Zr2Ni7 (001) surface (C2/m), 6.0 Å film by EAM (force field) => specific surface energy 2.0 J/m^2
TaNbC (11-20) surface (P3m1), 7.8 Å film by MS-B86bl (remark: doubtful: it includes the strain energy of another functional's geometry) => specific surface energy 3.3 J/m^2
MgCdTe2 (110) surface (Pmc21), 15.8 Å film by PBEsol => specific surface energy 0.3 J/m^2
MoRh2 (Pnma), (100) surface, 4.7 Å film by PET-OMat-S (machine-learned potential) => specific surface energy 2.4 J/m^2
Ag2In2Sn (100) surface (P4/mbm), 8.2 Å film by HSE06 (remark: doubtful: it includes the strain energy of another functional's geometry) => specific surface energy 0.5 J/m^2
In2PAs (010) surface (Cm), 10.6 Å film by r2SCAN+D3(BJ)-ATM (remark: doubtful: it includes the strain energy of another functional's geometry) => specific surface energy 0.7 J/m^2
rock-salt NaCl (Fm-3m), (001) surface, 11.2 Å film by MS2 => specific surface energy 0.2 J/m^2; vs experiment: surface energy = 0.3 J/m² ((001) face, extrapolated to 0 K, cleavage or contact angle)
La3AuAg3 (100) surface (Imm2), 9.3 Å film by r2SCAN+SOC (remark: doubtful: it includes the strain energy of another functional's geometry) => specific surface energy 0.9 J/m^2
NbPdSi (10-10) surface (P-62m), 3.7 Å film by mBEEF (remark: doubtful: it includes the strain energy of another functional's geometry) => specific surface energy 2.1 J/m^2
Ba6NO3F2 (C2/m), (010) surface, 11.7 Å film by PBEsol => specific surface energy 0.4 J/m^2
TaIr5 (Cmmm), (010) surface, 5.8 Å film by r2SCAN+rVV10 (remark: doubtful: it includes the strain energy of another functional's geometry) => specific surface energy 3.2 J/m^2
V2RhPd2 (I4/mmm), (110) surface, 7.6 Å film by LDA (remark: doubtful: it includes the strain energy of another functional's geometry) => specific surface energy 2.8 J/m^2
Ta3Mo (Pmma), (100) surface, 9.2 Å film by SCAN+rVV10 (remark: doubtful: it includes the strain energy of another functional's geometry) => specific surface energy 2.9 J/m^2
In3Cu2Co2Sb3 (11-20) surface (P3m1), 6.2 Å film by MACE-MPA-0 (machine-learned potential) => specific surface energy 0.6 J/m^2
Y8IrZn2 (110) surface (C2/m), 14.5 Å film by r2SCAN => specific surface energy 1.1 J/m^2
Ta4FeCo (100) surface (I422), 9.0 Å film by SevenNet-0 (machine-learned potential) => specific surface energy 2.8 J/m^2